Computed values

ZrY3O (space group Pm-3m), V_Zr^{0}, 40-atom simulation cell, with respect to the elemental phases; OFR2 (remark: doubtful: it includes the strain energy of another functional's geometry); E_f 0.86 eV
Ni5Co5Fe2 (space group C2/m), H_i^{0}, 36-atom simulation cell, with respect to the elemental phases; DFT (PBEsol); E_f -0.05 eV
Mg2TaPd9 (space group P4/mmm), neutral Pd vacancy (site 2 of 4), 24-atom cell, from the pure elements; MS-PBEl (remark: doubtful: it includes the strain energy of another functional's geometry); E_f 1.43 eV
Sn3Si5 (space group Pm), neutral Si vacancy (site 2 of 5), 32-atom cell, Sn-rich; rMS-RPBEl (remark: doubtful: it includes the strain energy of another functional's geometry); E_f 1.93 eV
Ir2CaSi (space group I41/amd), V_Ca^{0}, 32-atom simulation cell, with respect to the elemental phases; GAM (remark: doubtful: it includes the strain energy of another functional's geometry); E_f 3.02 eV
ZnSr2Ba (space group P4mm), V_Zn^{0}, 32-atom simulation cell, with respect to the elemental phases; r2SCAN meta-GGA; E_f 0.63 eV
Rh5W (space group Amm2), V_Rh^{0} (site 2 of 5), 36-atom supercell, W-rich conditions; DFT (PBEsol); E_f 2.00 eV
Zn6CuIr (space group Pmm2), V_Cu^{0}, 32-atom simulation cell, with respect to the elemental phases; PET-OMat-S (machine-learned potential); E_f 0.51 eV
Ag2Ga2STe3 (space group C2), neutral Ga vacancy, 32-atom cell, from the pure elements; r2SCAN meta-GGA; E_f 2.96 eV
Mo6BaTe6 (space group P-6), V_Mo^{0} (site 1 of 2), 26-atom simulation cell, with respect to the elemental phases; SevenNet-0 (machine-learned potential); E_f 1.60 eV
Ga8Te3SeS4 (space group P1), S_Te^{0} (site 3 of 3), 32-atom simulation cell, with respect to the elemental phases; rVV10; E_f -0.83 eV
Sn4Au3Ba2As (space group P-4m2), As_Sn^{0} (site 3 of 3), 30-atom simulation cell, with respect to the elemental phases; DFT-LDA (remark: doubtful: it includes the strain energy of another functional's geometry); E_f 0.41 eV